DFT results

Bi substituting for Pt in L12 PtNi3 (Pm-3m) (1 in 8) was studied in DFT-PBEsol (remark: doubtful), where its total magnetic moment per cell equals 15.5 μ_B.

A neutral H monovacancy in Ba$_8$Sb$_4$OH$_2$ (I4/mmm) (30-atom cell) was studied in DFT-PBEsol (remark: doubtful: the moment doesn't fit the electron count, so bands are partly filled on this k-mesh), where its total magnetic moment per cell equals 0.838 μ_B and its largest atomic spin magnetic moment equals 0.066 μ_B.

Within TASK, substitutional Al on the Nb site in cation-ordered rock-salt lithium orthoniobate (1 in 4) is found to have a total magnetic moment per cell of 2.001 μ_B and a largest atomic spin magnetic moment of 0.549 μ_B.

Within DFT-PBEsol, substitutional Sr on the Gd site in hexagonal gadolinium(III) oxide (1 in 12) is found to have a total magnetic moment per cell of 76 μ_B and a largest atomic spin magnetic moment of 6.825 μ_B.

As substituting for Se (site 1 of 2) in a sheet of In2SSe2 (1 in 8) was studied in LAK, where its total magnetic moment per cell equals 1 μ_B and its largest atomic spin magnetic moment equals 0.410 μ_B.

Within DFT-r2SCAN, a neutral Cd monovacancy in lithium cadmium borate (P$\bar{6}$) (36-atom cell) is found to have a total magnetic moment per cell of 2 μ_B and a largest atomic spin magnetic moment of 0.439 μ_B.

Within EV93, Pb substituting for In in In2V2O7 (C2/m) (25% Pb) is found to have a total magnetic moment per cell of 2.995 μ_B and a largest atomic spin magnetic moment of 0.879 μ_B.

Within HSE06+D3(BJ), a neutral Sn interstitial in PtSnS$_4$ (P$\bar{3}$m1) (36-atom cell) (remark: doubtful) is found to have a total magnetic moment per cell of 0.500 μ_B and a largest atomic spin magnetic moment of 0.027 μ_B.

Within DFT-PBEsol, substitutional Zr on the Li site in rhombohedral LN (R3c) (1 in 8) (remark: doubtful) is found to have a total magnetic moment per cell of 0.331 μ_B and a largest atomic spin magnetic moment of 0.050 μ_B.

Substitutional Sn on the Cr site in VCr$_3$MgS$_8$ (R3m) (1 in 6) was studied in TM, where its total magnetic moment per cell equals 16 μ_B and its largest atomic spin magnetic moment equals 2.845 μ_B.

A neutral O interstitial in oxide argyrodite Li$_6$PO$_5$Br (52-atom cell) was studied in DFT-r2SCAN, where its total magnetic moment per cell equals 2 μ_B and its largest atomic spin magnetic moment equals 1.407 μ_B.

Substitutional C on the N site (site 4 of 4) in Al$_4$ZnGeN$_6$ (Cm) (1 in 18) was studied in r2SCAN+D3(BJ), where its total magnetic moment per cell equals 1 μ_B and its largest atomic spin magnetic moment equals 0.406 μ_B.